LiCaGe in P6₃/mmc, hexagonal
functional: LDA
formation energy from the elements: -0.5 eV atom⁻¹

Ca4NiSe6 in R-3c
functional: r2SCAN
remark: doubtful: the gap is so narrow that the bands may be inverted
hole effective mass mh* harmonically averaged over directions: 0.399 m_0

gamma-Ti₃O₅, under +3% shear between [010] and [100]
functional: PBEsol
E_strained − E_unstrained: 2.228 meV/atom
shear stress τ: 2.164 GPa

WTaS₂Se₂ in R3m, rhombohedral
functional: rMS-RPBEl
remark: doubtful: it includes the strain energy of another functional's geometry
formation energy from the elements: -0.7 eV atom⁻¹

Ti2Co5NiAl4 in I4/mmm
functional: r2SCAN
density of states within about 0.4 eV of the Fermi energy: 0.671 states/eV per atom
polycrystalline shear modulus in the Voigt-Reuss-Hill approximation: 75.93 GPa
modulus of elasticity (Hill average): 201.3 GPa
single-crystal elastic constant C11: 341.5 GPa
single-crystal elastic constant C12: 77.53 GPa
single-crystal elastic constant C13: 153.0 GPa

In₂Au₃ in Fddd, orthorhombic
functional: r2SCAN
atomic volume: 21 Å³ per atom

SnHgAg₂S₂Te₂ in Fmm2, orthorhombic
functional: TASK
remark: doubtful: the gap is so narrow that the bands may be inverted
hole effective mass mh* harmonically averaged over directions: 0.196 m_0

HgAg₂SiS₂Te₂ in Aem2, orthorhombic
functional: HSE06
theoretical band gap: 1.6 eV

C₃N in Cmmm, orthorhombic
functional: r2SCAN+rVV10
formation energy from the elements: 0.0 eV atom⁻¹

Ir₂MgGe₂ in Pmmn, orthorhombic
functional: PET-MAD-S 1.6 (machine-learned potential)
formation energy from the elements: -0.4 eV atom⁻¹

InGa₂PAs₂ in P3m1, trigonal, +1.5% equibiaxial strain in (0001)
functional: PET-OMAD-S (machine-learned potential)
E_strained − E_unstrained: 4.413 meV/atom
direction-averaged in-plane stress σip (positive for tension): 1.949 GPa

MnPdP in Pmmn, spins up-down-up-down
functional: MS-PBEl
theoretical band gap: 0.0 eV

Ga₂CoHf₆ in P6̄2m, hexagonal, under an applied pressure of 16 GPa
functional: OFR2
reflectance at 589 nm: 50.84 %
refractive index at 589 nm: 3.396
absorption index k at 589 nm: 2.882
refractive index at 193 nm: 1.683
absorption index k at 193 nm: 2.337

Pb₇Lu₃ in Cmmm, orthorhombic
functional: PBEsol
polycrystalline shear modulus in the Voigt-Reuss-Hill approximation: 20.95 GPa
modulus of elasticity (Hill average): 56.08 GPa
isotropic Poisson ratio (VRH): 0.338
longitudinal sound speed in the polycrystalline material: 2.649 km s⁻¹
polycrystalline shear wave velocity: 1.310 km s⁻¹
Debye characteristic temperature from elastic data: 146.2 K

Ga₅CoFe₄ in P4/mmm, tetragonal
functional: PBEsol
net magnetic moment μ: 0.2 Bohr magnetons per atom

Cs₄Ag₂PBi in Amm2, orthorhombic
functional: DD-RSH-CAM
absorption edge at α = 10 μm⁻¹: 2.297 eV
reflectance at 589 nm: 28.37 %
refractive index at 589 nm: 3.273
absorption index k at 589 nm: 0.131
refractive index at 193 nm: 1.156
absorption index k at 193 nm: 1.110